First-principles data

Formula & Case & Method & Remark & Result \\
\hline
oxygen vacancy (V_O) in low-density amorphous InGaZnO$_4$ (ρ = 5.24 g/cm³) & simulation cell of 168 atoms, sample ID 8 & HISS + transition-state theory with r²SCAN prefactors & a learned potential made the glass; not checked against measurements & Arrhenius activation energy of the defect diffusivity (q = +2, 100–400 °C) 1.83 eV; log10 of the diffusion pre-exponential factor D$_0$ in cm²/s, charge state +2, 100 to 400 °C -1.1 \\
H interstitial in 1:2:1 (In:Ga:Zn) amorphous In-Ga-Zn oxide & simulation cell of 171 atoms, sample ID 6 & HSE06 + transition-state theory with r²SCAN prefactors & a learned potential made the glass; the activation energy is too high, to judge by measurements & Arrhenius activation energy of the defect diffusivity (q = +1, 100–400 °C) 1.19 eV; log10 of the diffusion pre-exponential factor D$_0$ in cm²/s, charge state +1, 100 to 400 °C -1.8 \\